Simulation summary

ordered Rb1.5K1.5TeF (#69) by AM05 (remark: doubtful: it includes the strain energy of another functional's geometry) → excess enthalpy over a mechanical mixture of Pm-3m Rb3TeF and Pm-3m K3TeF 7.273 meV atom⁻¹